Calculated properties

crystal, case, theory, remark, result
interstitial B in amorphous Cu50Ta50, "relaxed from the largest voids, mean over sites", r2SCAN, this method missed its lab check; a learned potential made the glass; single hops understate the barrier to diffusion, min E_m (single hop) 0.91 eV
interstitial Ga in amorphous Ru46W28N26, "relaxed from the largest voids, mean over sites", RPBE on r²SCAN geometries, the same calculation in r2SCAN missed its lab check; a learned potential made the glass; the glass settled further at some sites; single hops understate the barrier to diffusion, min E_m (single hop) 1.21 eV
interstitial V in amorphous Cu50Ta50, "relaxed from the largest voids, mean over sites", RPBE on r²SCAN geometries, the same calculation in r2SCAN missed its lab check; a learned potential made the glass; single hops understate the barrier to diffusion, min E_m (single hop) 0.99 eV
interstitial Bi in amorphous Ti37Al27C36, "relaxed from the largest voids, mean over sites", r2SCAN, this method missed its lab check; a learned potential made the glass; other atoms move most in some hops; single hops understate the barrier to diffusion, min E_m (single hop) 1.36 eV
interstitial Pd in amorphous Ni50Ta50, "relaxed from the largest voids, mean over sites", r2SCAN, this method missed its lab check; a learned potential made the glass; single hops understate the barrier to diffusion, min E_m (single hop) 1.79 eV
interstitial P in amorphous Hf41Si11N48, "relaxed from the largest voids, mean over sites", RPBE on r²SCAN geometries, the same calculation in r2SCAN missed its lab check; a learned potential made the glass; the electronic state varies in some hops; single hops understate the barrier to diffusion, "min E_m (single hop) 1.55 eV; dissolution energy at the saddle point of the lowest-barrier hop, relative to bulk P 0.94 eV"
interstitial Mg in amorphous W50Si20N30, "relaxed from the largest voids, mean over sites", PBEsol on r²SCAN geometries, the same calculation in r2SCAN missed its lab check; a learned potential made the glass; the glass settled further at some sites; other atoms move most in some hops; some hops don't start from their lowest state; single hops understate the barrier to diffusion, "min E_m (single hop) 1.99 eV; dissolution energy at the saddle point of the lowest-barrier hop, relative to bulk Mg 1.72 eV"
interstitial In in amorphous Ta50C25N25, "relaxed from the largest voids, mean over sites", RPBE on r²SCAN geometries, the same calculation in r2SCAN missed its lab check; a learned potential made the glass; some hops don't start from their lowest state; single hops understate the barrier to diffusion, "min E_m (single hop) 2.20 eV; dissolution energy at the saddle point of the lowest-barrier hop, relative to bulk In 4.76 eV"
interstitial Bi in amorphous Hf41Si11N48, "relaxed from the largest voids, mean over sites", r2SCAN, this method missed its lab check; a learned potential made the glass; single hops understate the barrier to diffusion, "min E_m (single hop) 1.37 eV; dissolution energy at the saddle point of the lowest-barrier hop, relative to bulk Bi 3.35 eV"
interstitial Au in amorphous Zr41Si11N48, "relaxed from the largest voids, mean over sites", PBEsol on r²SCAN geometries, the same calculation in r2SCAN missed its lab check; a learned potential made the glass; single hops understate the barrier to diffusion, "min E_m (single hop) 0.90 eV; dissolution energy at the saddle point of the lowest-barrier hop, relative to bulk Au 1.21 eV"
interstitial W in amorphous Ru46W28N26, "relaxed from the largest voids, mean over sites", r2SCAN, this method missed its lab check; a learned potential made the glass; single hops understate the barrier to diffusion, "min E_m (single hop) 1.65 eV; dissolution energy at the saddle point of the lowest-barrier hop, relative to bulk W 1.99 eV"
interstitial Zn in amorphous Ni55W45, "relaxed from the largest voids, mean over sites", RPBE on r²SCAN geometries, the same calculation in r2SCAN missed its lab check; a learned potential made the glass; other atoms move most in some hops; single hops understate the barrier to diffusion, min E_m (single hop) 1.88 eV
interstitial K in amorphous Hf41Si11N48, "relaxed from the largest voids, mean over sites", r2SCAN, this method missed its lab check; a learned potential made the glass; other atoms move most in some hops; single hops understate the barrier to diffusion, "min E_m (single hop) 1.07 eV; dissolution energy at the saddle point of the lowest-barrier hop, relative to bulk K 2.65 eV"
interstitial Ag in amorphous Ni60Nb40, "relaxed from the largest voids, mean over sites", r2SCAN, this method missed its lab check; a learned potential made the glass; other atoms move most in some hops; single hops understate the barrier to diffusion, min E_m (single hop) 1.70 eV
interstitial Li in amorphous Ti35Al15N50, "relaxed from the largest voids, mean over sites", PBEsol on r²SCAN geometries, the same calculation in r2SCAN missed its lab check; a learned potential made the glass; single hops understate the barrier to diffusion, "min E_m (single hop) 1.07 eV; dissolution energy at the saddle point of the lowest-barrier hop, relative to bulk Li 0.30 eV"
interstitial Pt in amorphous Ru50Ta50, "relaxed from the largest voids, mean over sites", r2SCAN, this method missed its lab check; a learned potential made the glass; single hops understate the barrier to diffusion, min E_m (single hop) 1.43 eV
an extra K atom in amorphous Ti42Si8N50, "relaxed from the largest voids, mean over sites", RPBE on r²SCAN geometries, the same calculation in r2SCAN missed its lab check; a learned potential made the glass; other atoms move most in some hops; single hops understate the barrier to diffusion, "min E_m (single hop) 2.48 eV; dissolution energy at the saddle point of the lowest-barrier hop, relative to bulk K 3.81 eV"
interstitial Be in amorphous W2C, "relaxed from the largest voids, mean over sites", RPBE on r²SCAN geometries, the same calculation in r2SCAN missed its lab check; a learned potential made the glass; the glass settled further at some sites; single hops understate the barrier to diffusion, "min E_m (single hop) 1.42 eV; dissolution energy at the saddle point of the lowest-barrier hop, relative to bulk Be 1.11 eV"
interstitial Au in amorphous NbN, "relaxed from the largest voids, mean over sites", r2SCAN, this method missed its lab check; a learned potential made the glass; the glass settled further at some sites; single hops understate the barrier to diffusion, "min E_m (single hop) 2.27 eV; dissolution energy at the saddle point of the lowest-barrier hop, relative to bulk Au 3.81 eV"
interstitial Bi in amorphous W39Si23N38, "relaxed from the largest voids, mean over sites", RPBE on r²SCAN geometries, the same calculation in r2SCAN missed its lab check; a learned potential made the glass; the glass settled further at some sites; single hops understate the barrier to diffusion, min E_m (single hop) 1.60 eV
an extra Be atom in amorphous W39Si23N38, "relaxed from the largest voids, mean over sites", r2SCAN, this method missed its lab check; a learned potential made the glass; the glass settled further at some sites; single hops understate the barrier to diffusion, "min E_m (single hop) 1.04 eV; dissolution energy at the saddle point of the lowest-barrier hop, relative to bulk Be 0.27 eV"
an extra Na atom in amorphous MoN, "relaxed from the largest voids, mean over sites", PBEsol on r²SCAN geometries, the same calculation in r2SCAN missed its lab check; a learned potential made the glass; some hops end in hardly any well; the glass settled further at some sites; single hops understate the barrier to diffusion, "min E_m (single hop) 1.12 eV; dissolution energy at the saddle point of the lowest-barrier hop, relative to bulk Na 1.27 eV"
an extra Ta atom in amorphous Ni60Nb40, "relaxed from the largest voids, mean over sites", PBEsol on r²SCAN geometries, the same calculation in r2SCAN missed its lab check; a learned potential made the glass; single hops understate the barrier to diffusion, min E_m (single hop) 1.65 eV
interstitial Bi in amorphous Ni60Nb40, "relaxed from the largest voids, mean over sites", RPBE on r²SCAN geometries, the same calculation in r2SCAN missed its lab check; a learned potential made the glass; some hops end in hardly any well; single hops understate the barrier to diffusion, min E_m (single hop) 1.40 eV
interstitial V in amorphous W64B20N16, "relaxed from the largest voids, mean over sites", r2SCAN, this method missed its lab check; a learned potential made the glass; some hops don't start from their lowest state; single hops understate the barrier to diffusion, "min E_m (single hop) 1.89 eV; dissolution energy at the saddle point of the lowest-barrier hop, relative to bulk V 1.40 eV"
interstitial Be in amorphous W64B20N16, "relaxed from the largest voids, mean over sites", PBEsol on r²SCAN geometries, the same calculation in r2SCAN missed its lab check; a learned potential made the glass; single hops understate the barrier to diffusion, "min E_m (single hop) 0.79 eV; dissolution energy at the saddle point of the lowest-barrier hop, relative to bulk Be 0.37 eV"